Simulation summary

LaRuIn in P-62m, (10-10) surface, 6.4 Å film / vdW-DF-cx / work function φ: 2.32 eV
chalcopyrite ZnSnP2 in I-42d, Ni substituting for Zn, 1 in 8 / r²SCAN / substitution energy: 0.91 eV
Mg2PdIn in P4/mmm / GGA-PBEsol / bulk modulus: 76 GPa
cubic Ca1 F6 He2 Zr1 in Fm-3m, neutral zirconium-site vacancy (VZr), vs. pure elements, 40 atoms/cell / r²SCAN (remark: doubtful: the cell's symmetry or starting geometry may have kept it from a lower structure) / formation energy E_f: 26.04 eV
tetragonal yttrium bismuth telluride (Y4BiTe3) in I4/mmm / HSE12s / calculated Eg: 0.00 eV
Ca4IrZn in C2/c, (001) surface, 11.0 Å film / DFT-LDA / work function φ: 2.03 eV
tetragonal vanadium ruthenium silicide (VRu3Si2) in P4/mmm, neutral ruthenium antisite on the vanadium site (Ru_V), 24-atom supercell / r²SCAN / mean density of states in a window of roughly ±0.4 eV centred on EF: 0.336 states/eV per atom / DOS spin polarization near EF: 13.96 % / total magnetization of the cell: 1.533 μB / maximum spin magnetic moment on a single atom: 0.861 μB
hexagonal Mg3In intermetallic in P63/mmc, substitutional lead on the indium site (PbIn), 1/12 substitution / r2SCAN+rVV10 / mean density of states in a window of roughly ±0.4 eV centred on EF: 0.406 states/eV per atom
tetragonal gold copper germanide (Au5Cu4Ge) in P4/mmm, (110) surface plane, 6.6-Å-thick slab / HSE / calculated Eg: 0.00 eV
orthorhombic Y5Ru2Au intermetallic in Fmmm, substitutional silver on the gold site (AgAu), 1/4 substitution / r2SCAN+SOC / mean density of states in a window of roughly ±0.4 eV centred on EF: 0.751 states/eV per atom
rutile-type IrO2, substitutional copper on the iridium site (CuIr), 1/16 substitution / HSE03 (remark: doubtful: the run may have ended in a false, metastable or unconverged electronic or spin state) / total magnetization of the cell: 2.403 μB
orthorhombic tin germanide (SnGe2) in Imma, (110) surface plane, hydrogen-terminated film, 4.0 Å thick / r²SCAN / surface energy γ relative to the bulk crystal and gas-phase H2: 0.384 J/m2